V3GeC (space group No. 63), r2SCAN structure, axes a < c < b
functional: LAK + Boltzmann transport with a constant mean free path
remark: the same calculation in r2SCAN missed its lab check; so anisotropic that a polycrystal's value can lie far from the mean
weak-field ordinary Hall coefficient at 295 K with the magnetic field along the a axis: -0.816 ×10⁻¹⁰ m³/C
normal Hall coefficient at 295 K (low field along b, negative for n-type conduction): -0.074 ×10⁻¹⁰ m³/C
low-field ordinary Hall coefficient RH at 295 K for B ∥ c: -7.36 ×10⁻¹⁰ m³/C
orientationally averaged weak-field ordinary Hall coefficient at 295 K: -2.75 ×10⁻¹⁰ m³/C